Benchmark for BaGa2Se4 (Cccm)

Density: calculated: r2SCAN+rVV10 4.91 g/cm³; r2SCAN 4.78 g/cm³; HSE06 4.75 g/cm³; HSEsol 4.97 g/cm³; PBE 4.67 g/cm³ | expt.: 4.78 g/cm³ (SrAl2Se4 type, directly measured density)